First-principles data

[a mean-field microkinetic model on optB88-vdW//rev-vdW-DF2 (worse than guessing on published processes)] thermal ALD of Ru on Ru(0001) from RuCl4, then CH3CH2OH, doses: 10 Pa for 2 s then 100 Pa for 10 s, with 5 s purges (remark: this model missed its lab check; unlimited, CVD-like growth from an endless supply of gas): net Ru deposition per ALD cycle at 300 °C = 1.9 atoms/nm², net Ru deposition per ALD cycle at 400 °C = 22 atoms/nm²